Calculated properties

With PET-OMAD-S (machine-learned potential), we obtain for B₂InP₂Sb (P3m1) (remark: without LO-TO splitting) a top optical phonon of 713 cm⁻¹.
With PET-OMat-S (machine-learned potential), we obtain for AlCNi₂Ru (P4/mmm) (remark: without LO-TO splitting) a top optical phonon of 611 cm⁻¹.